DFT results

When ulexite (NaCaB5O6(OH)6·5H2O) is calculated with r²SCAN+rVV10, the mean Bader charge on sodium atoms is 0.89 e, the mean Bader charge on calcium atoms is 1.66 e, the mean Bader charge on hydrogen atoms is 0.63 e, the mean Bader charge on boron atoms is 2.43 e and the mean Bader charge on oxygen atoms is -1.46 e.
We ran r²SCAN+rVV10 on UBa2Tl3Se6 (C2/m, #12) and found that its average atomic basin volume of thallium from Bader analysis is 33.4 Å^3, its average atomic basin volume of barium from Bader analysis is 28.1 Å^3, its average atomic basin volume of uranium from Bader analysis is 20.0 Å^3 and its average atomic basin volume of selenium from Bader analysis is 36.2 Å^3.
When Sn3GaRh4Sr2 (P-4m2, #115) is calculated with r²SCAN, the atomic volume is 21 Å3/atom.
When Hf3Ni4Sb4 (I-42m) is calculated with r²SCAN, the r2SCAN band gap without spin-orbit coupling is 0.79 eV.